Computed values

According to r2SCAN, SrBiO2Cl (#63) has a mass density of 6.03 g/cc, an E_compound − E_competing phases of -52 meV/atom and an E_coh of 4.44 eV/atom.
According to r²SCAN, at 300 K with vibrations, CdSb2O6 (#162) has a r2SCAN volume at room temperature including vibrational effects of 12.99 Å3/atom.
According to the Bethe-Salpeter equation (on r²SCAN's bands), La24In7SbO48 (#8) has a BSE-calculated electron–hole binding energy of the lowest-lying spin-singlet exciton of 0.390 eV.
According to HSE06+D3, Ag2HgSiSe4 (#82) has a formation energy of -0.32 eV/atom.
According to r²SCAN+rVV10, the (31-1) surface of Ca2Ge3O8 (#12) has an electron affinity (semilocal DFT) of 3.25 eV and a depth of the valence band maximum below the vacuum level in semilocal DFT of 7.14 eV.
According to r2SCAN, Ca5Ni2Sb (#140) has a total magnetic moment per atom of 0.00 μ_B/atom.
According to r2SCAN, the (101) surface of CaZn10Al2 (#69) has a surface formation energy of 0.93 J/m².
At the HSE06 level, Zn2SnSiP4 (#82) shows a formation energy of -0.32 eV/atom.